{"compound": "Co4FeMnTi2", "space_group": "R3m", "method": "r2SCAN", "highest magnetic moment on any atom [Bohr magnetons]": 3.41, "saturation magnetisation μ_0M_s [T]": 1.24, "magnitude of the spin polarization at the Fermi level [%]": 25, "energy of the lowest non-ferromagnetic order relative to the ferromagnetic state [meV per magnetic atom]": 55}
{"compound": "IrMnY2O6", "space_group": "P21/c", "method": "r2SCAN", "highest magnetic moment on any atom [Bohr magnetons]": 3.24, "saturation magnetisation μ_0M_s [T]": 0.00, "energy of the lowest non-ferromagnetic order relative to the ferromagnetic state [meV per magnetic atom]": -10}
{"compound": "Mn2F5", "space_group": "Pc", "method": "r²SCAN+U", "highest magnetic moment on any atom [Bohr magnetons]": 4.05, "saturation magnetisation μ_0M_s [T]": 0.00, "energy of the lowest non-ferromagnetic order relative to the ferromagnetic state [meV per magnetic atom]": -15}
{"compound": "CoGd2BaO5", "space_group": "Immm", "method": "PBE", "highest magnetic moment on any atom [Bohr magnetons]": 6.79, "saturation magnetisation μ_0M_s [T]": 0.00, "magnitude of the spin polarization at the Fermi level [%]": 0.0, "energy of the lowest non-ferromagnetic order relative to the ferromagnetic state [meV per magnetic atom]": -11}